PET-OMat-S (machine-learned potential) run on Nb₃VAu₃ [P6̄m2] (remark: not the ground state) finished: bulk modulus = 160 GPa